DFT results

Formula	Symmetry	Case	Method	net atomic charge of Pt from Bader analysis, site nearest the fault plane [e]	Distance between platinum and its closest atom, for Pt on the site nearest the fault plane [Å]	Platinum Bader net charge away from the fault (bulk-like site) [e]	Nearest-neighbor distance of Pt far from the fault [Å]	Defect relaxation volume away from the fault, in the bulk-like region [Å3]
Cu (copper)	Fm-3m	platinum at a substitutional copper site at the extrinsic stacking fault on the (111) plane	r²SCAN	-0.74	2.569	-0.74	2.569	4.8